According to MS0, NbVBr6 in P-31m has a net magnetization of 0.25 μB per atom.

According to r2SCAN meta-GGA, NiPtBa2O6 in Fm-3m has a net magnetization of 0.40 μB per atom.

At the r2SCAN meta-GGA level, Co3Ni4 in I4/mmm (at 6 GPa) shows a net magnetization of 1.16 μB per atom.

According to r2SCAN meta-GGA, Ir4FeCa2Ge3 in P-4m2 has a net magnetization of 0.36 μB per atom.